DFT results

Ni2Si3 (#194) / LDA / magnetization M: 0.00 Bohr magnetons per atom
Li24Nb7WO32 (#8) / HSEsol (remark: the magnetic order is undecided) / magnetization M: 0.02 Bohr magnetons per atom
Mg2RhGe (#194) / r²SCAN / magnetization M: 0.00 Bohr magnetons per atom
Sc3AlO6 (#148) / r²SCAN / magnetization M: 0.00 Bohr magnetons per atom
Co3Al4 (R-3m) / r²SCAN (remark: the magnetic order is undecided) / magnetization M: 0.16 Bohr magnetons per atom
Cs2Mo9Te10 (#148) / r²SCAN / magnetization M: 0.00 Bohr magnetons per atom
Ti2Nb2C3 (#166) / r²SCAN / magnetization M: 0.00 Bohr magnetons per atom
InSbSe (#55) / r²SCAN / magnetization M: 0.00 Bohr magnetons per atom
Sr2Ru3O10 (#12) / r2SCAN+rVV10 / magnetization M: 0.00 Bohr magnetons per atom
Ca2PdIn8 (P4/mmm) / r²SCAN / magnetization M: 0.00 Bohr magnetons per atom
Cr8WMo7F48 (#148) / r2SCAN+U (remark: the magnetic order is undecided) / magnetization M: 0.00 Bohr magnetons per atom
Ca5MnO6 (#12) / HSE06 / magnetization M: 0.00 Bohr magnetons per atom
Mg8Cd16Zn7CrSe32 (#5) / r2SCAN+rVV10 (remark: the magnetic order is undecided) / magnetization M: 0.06 Bohr magnetons per atom
ScZr3N4 (#221) / PBEsol / magnetization M: 0.00 Bohr magnetons per atom
Sc7V9O24 (#1) / r2SCAN+U (remark: the magnetic order is undecided) / magnetization M: 0.45 Bohr magnetons per atom
ScMnPt6 (P4/mmm) / r²SCAN (remark: the magnetic order is undecided) / magnetization M: 0.58 Bohr magnetons per atom
KPtIn3 (Pnma) / r2SCAN+rVV10 / magnetization M: 0.00 Bohr magnetons per atom
FeCo4Al (#12) / r²SCAN / magnetization M: 1.61 Bohr magnetons per atom
Ca3EuTi8F40 (#8) / PBE0 (remark: the magnetic order is undecided) / magnetization M: 0.13 Bohr magnetons per atom
Pd6Ag5Sb (#47) / r²SCAN / magnetization M: 0.00 Bohr magnetons per atom
Sr3SiO (#62) / r2SCAN+rVV10 / magnetization M: 0.00 Bohr magnetons per atom
Ta3Se4 (#176) / r2SCAN+rVV10 / magnetization M: 0.00 Bohr magnetons per atom
Mg6Pt (#63) / r²SCAN / magnetization M: 0.00 Bohr magnetons per atom
PtSnO4 (#109) / r²SCAN / magnetization M: 0.00 Bohr magnetons per atom